Computed values

Q: What does PBEsol on rescaled r2SCAN geometries give for P at a vacancy trap on the Ru sublattice of Ru₂Al₃ (I4/mmm, No. 139) (remark: not checked against measurements)?
A: The log10 of the vacancy concentration per host atom required to trap 50% of the P at 100 °C is -58.9, the log10 of the vacancy concentration per host atom required to trap 50% of the P at 400 °C is -33.0 and the log10 of the vacancy concentration per host atom required to trap 50% of the P at 800 °C is -21.0.

Task: estimate the r2SCAN+rVV10 on rescaled r2SCAN geometries result for P at a vacancy trap on the Al sublattice of cobalt aluminide (Pm3̄m, No. 221) (remark: not checked against measurements; run without spin, though r2SCAN would give the crystal moments; the small cell strains the interstitial, raising its energy).
Answer: log10 of the vacancy concentration per host atom required to trap 50% of the P at 100 °C -116.8, log10 of the vacancy concentration per host atom required to trap 50% of the P at 400 °C -64.6 and log10 of the vacancy concentration per host atom required to trap 50% of the P at 800 °C -40.4